Simulation summary

| formula | case | theory | remark | smallest bonded Hf–Br distance [Å] | max. Hf-Br bond distance [Å] | closest Hf–O contact distance to the surface [Å] | length of the longest bond from hafnium to surface oxygen [Å] | height z (z = 0 at the top heavy atom of the adsorbate-free surface) [Å] |
|---|---|---|---|---|---|---|---|---|
| dried amorphous SiO2 surface with strained, exposed Si and a free OH density of 1.4 nm⁻² | Hf atom (in Br3Hf; bonded to 3 Br, and to 2 O of the surface) of reacted HfBr4 (split into Br3Hf (on O and Si) and Br (on Si)), coverage 0.69 × 10¹⁴ cm⁻² | r²SCAN+rVV10 | one small patch, and a learned potential made the glass; the surface is metastable, as it has a lower form; other products may be lower | 2.47 | 3.07 | 1.90 | 1.97 | 0.1 |
| hydroxylated α-Al2O3(0001) termination with 15.3 μ-OH/nm² | Hf atom (in Br3Hf; bonded to 3 Br, and to 3 O of the surface) of the adsorbed product of the step O-H* + HfBr4 → O-HfBr3* + HBr, coverage 0.73 × 10¹⁴ cm⁻² | r²SCAN+rVV10 | the product may have lower forms | 2.56 | 2.61 | 1.97 | 2.24 | 1.6 |